Simulation summary

Formula  System  Functional  Remark  Smallest-magnitude principal value of the ¹⁹⁷Au hyperfine tensor [MHz]  Principal component of the ¹⁹⁷Au HFC tensor with the middle absolute value [MHz]  A(¹⁹⁷Au) principal value (largest in magnitude) [MHz]  Core-polarization term of ¹⁹⁷Au A_iso [MHz]
c-indium oxide  Au replacing In, charge +1, spin 1/2, on the In site with 6 O at a mean 2.18 Å, about Ci symmetry, nucleus: Au with 6 O at 2.03 to 2.27 Å, part of the defect and with the most spin  HSE06  transition-metal guests' couplings missed their lab check; this charge is never the stable one; the orbital term is left out, and may be large  -10.5  -55.3  -65.1  -69.7